Relaxed structures from a DFT study of these cases:
- bulk polar (Pca21) HfO2; stress-free
- bulk CsCl-type RuAl; stress-free
- a shorted capacitor of polar (Pca21) HfO2 (001) between RuAl(110) electrodes; 8 cation planes thick, CsCl-type RuAl strained to fit the film, abrupt single-domain model

They can include metastable forms, forms that only their symmetry keeps from distorting, and reference structures, such as a clean host or a free molecule. Many lattices were held, and may come from another functional. Learned potentials proposed many of the starting structures, and made any amorphous part.

A periodic stack of film and electrode (30 Al, 48 Hf, 96 O and 30 Ru atoms), relaxed in r2SCAN+rVV10 with its third lattice vector free:
204
Lattice="5.2214 0 0 0 15.0354 0 1.3247 6.3278 30.9259" pbc="T T T"
Hf 5.161 14.953 0.028
Hf 2.535 2.591 0.14
Hf 4.987 4.977 0.129
O 3.46 11.02 0.589
O 0.775 1.65 0.704
O 0.785 6.656 0.687
O 0.857 11.719 0.679
O 3.458 0.932 0.765
O 3.355 6.02 0.803
O 4.061 8.613 1.071
O 1.479 9.07 1.147
O 1.39 4.041 1.2
O 4.062 13.614 1.246
O 4.016 3.556 1.33
O 1.446 14.058 1.297
Hf 0.222 7.656 2.437
Hf 2.867 10.013 2.419
Hf 0.231 2.614 2.549
Hf 0.273 12.667 2.523
Hf 2.803 4.98 2.56
Hf 2.878 14.982 2.555
O 4.622 10.948 3.135
O 4.625 0.92 3.24
O 2.022 1.684 3.175
O 4.582 5.957 3.19
O 1.938 6.674 3.209
O 2.021 11.69 3.18
O 3.884 8.619 3.673
O 1.287 9.029 3.696
O 3.896 3.612 3.797
O 1.277 4.004 3.763
O 3.937 13.602 3.775
O 1.32 14.036 3.792
Hf 2.51 2.639 5.049
Hf 5.104 4.983 5.036
Hf 2.494 7.672 4.992
Hf 5.118 9.977 4.981
Hf 2.512 12.658 5.04
Hf 5.125 14.977 5.063
O 0.742 1.677 5.693
O 3.348 5.954 5.69
O 0.755 6.688 5.706
O 3.366 10.939 5.674
O 0.74 11.69 5.67
O 3.348 15.948 5.693
O 4.06 8.604 6.241
O 4.053 3.604 6.293
O 1.442 4.022 6.279
O 1.444 9.034 6.253
O 4.049 13.607 6.288
O 1.443 14.027 6.293
Hf 5.463 2.644 7.548
Hf 2.847 4.976 7.544
Hf 5.465 7.66 7.529
Hf 2.859 9.975 7.523
Hf 5.46 12.654 7.545
Hf 2.847 14.989 7.553
O 2.012 1.69 8.184
O 4.612 5.945 8.2
O 1.99 6.685 8.231
O 4.614 10.928 8.191
O 2.012 11.694 8.174
O 4.624 15.946 8.172
O 3.913 3.602 8.8
O 1.308 4.024 8.793
O 3.913 8.598 8.792
O 1.306 9.028 8.798
O 3.915 13.607 8.786
O 1.3 14.034 8.789
Hf 5.123 4.968 10.047
Hf 2.496 12.663 10.045
Hf 5.105 14.996 10.046
Hf 2.498 2.643 10.059
Hf 2.502 7.669 10.068
Hf 5.107 9.973 10.055
O 0.711 11.715 10.648
O 3.315 15.929 10.636
O 0.702 16.753 10.647
O 3.37 5.95 10.714
O 3.336 10.922 10.698
O 0.755 6.68 10.764
O 4.056 3.61 11.311
O 1.429 4.036 11.312
O 4.054 8.595 11.339
O 1.436 9.039 11.344
O 4.019 13.609 11.281
O 1.421 14.048 11.285
Hf 2.854 4.982 12.533
Hf 5.44 12.675 12.519
Hf 2.843 15.001 12.547
Hf 5.467 2.615 12.56
Hf 5.499 7.662 12.598
Hf 2.876 9.992 12.58
O 4.662 15.879 13.033
O 2.071 16.81 13.037
O 2.018 11.742 13.084
O 2.066 6.732 13.23
O 4.655 10.904 13.177
O 4.599 5.96 13.316
O 3.908 3.601 13.815
O 1.364 4.071 13.841
O 3.935 13.588 13.781
O 1.282 14.056 13.782
O 3.984 8.575 13.883
O 1.349 9.053 13.913
Hf 5.111 4.86 15.035
Hf 2.452 12.669 14.972
Hf 5.059 15.005 15.033
Hf 2.443 17.627 15.042
Hf 2.52 7.763 15.109
Hf 5.037 10.02 15.124
O 3.146 15.776 15.274
O 5.761 16.912 15.263
O 3.207 10.87 15.509
O 1.014 6.517 15.615
O 0.697 11.721 15.605
O 3.811 6.177 16.214
O 3.922 3.579 16.308
O 3.871 13.496 16.284
O 1.348 14.032 16.284
O 1.267 4.041 16.454
O 3.909 8.692 16.49
O 1.285 8.949 16.47
Hf 5.306 7.39 17.271
O 4.777 15.637 17.255
Hf 2.804 15.049 17.35
Hf 2.807 4.889 17.535
Hf 5.356 12.718 17.461
O 2.129 16.924 17.453
Hf 5.4 17.551 17.454
Hf 2.689 10.086 17.647
O 4.549 10.896 17.918
O 1.808 6.575 18.178
O 1.914 11.933 18.192
Ru 5.146 14.717 19.195
Ru 3.831 11.828 19.742
Ru 2.021 16.863 19.655
Ru 3.805 4.305 19.804
Ru 5.504 6.88 19.825
Al 2.925 6.735 19.859
Ru 2.116 9.209 20.005
Al 4.697 9.267 19.971
Al 1.27 11.668 19.981
Al 1.153 4.259 20.051
Al 2.78 14.351 20.063
Al 4.632 17.021 20.123
O 5.555 14.311 21.177
Ru 5.546 10.546 21.947
Ru 2.064 5.53 22.001
Al 4.659 5.562 21.954
Ru 3.802 8.012 21.983
Al 2.966 10.574 21.997
Al 4.615 12.937 21.984
Ru 2.081 13.029 21.998
Ru 3.809 15.571 22.022
Al 1.265 15.696 22.018
Al 2.915 18.063 21.963
Al 1.159 7.985 22.054
Ru 5.567 18.082 22.08
Al 4.676 9.295 24.044
Ru 3.819 19.303 24.045
Ru 5.537 6.749 24.074
Al 2.927 6.772 24.093
Ru 2.065 9.289 24.054
Al 1.18 11.781 24.066
Ru 3.81 11.807 24.076
Al 2.951 14.323 24.08
Ru 5.567 14.282 24.11
Ru 2.121 16.804 24.106
Al 4.717 16.793 24.119
Al 1.224 19.306 24.135
Al 4.681 5.494 26.089
Al 1.225 8.006 26.127
Ru 3.841 8.031 26.135
Ru 5.586 10.534 26.145
Al 2.986 10.567 26.102
Ru 2.119 13.059 26.123
Al 1.17 15.539 26.135
Ru 2.058 5.503 26.221
Al 4.705 13.064 26.185
Ru 3.807 15.553 26.177
Ru 5.53 18.048 26.191
Al 2.934 18.061 26.184
Al 6.324 11.976 28.023
Ru 2.211 9.302 28.086
Al 3.071 14.192 28.101
Ru 5.476 6.757 28.18
Al 4.89 9.288 28.206
Al 4.547 16.876 28.21
Al 1.283 19.131 28.208
Ru 3.823 19.375 28.224
Al 2.793 6.784 28.257
Ru 3.816 11.727 28.287
Ru 1.92 16.701 28.272
Ru 5.537 14.478 28.417
O 3.785 8.061 29.221
O 2.053 11.153 29.336
O 2.213 14.865 29.606
O 5.51 19.918 29.567
O 2.877 20.622 29.745
O 4.797 10.322 29.799
Hf 3.845 13.962 30.873
Hf 6.521 16.38 30.858
Hf 3.858 19.074 30.914
